Calculated properties

* AgCuS4SnZn (I-4, No. 82): r2SCAN+rVV10 average volume per atom 21 Å3/atom
* langasite-type Ga3O14Si2Sr3Ta: r²SCAN mass per unit volume 5.11 g/cm3, decomposition energy (negative if stable) -19 meV atom⁻¹, E_coh 6.01 eV per atom; vs measured: density = 5.12 g/cm³ (langasite type, single crystal, 298 K)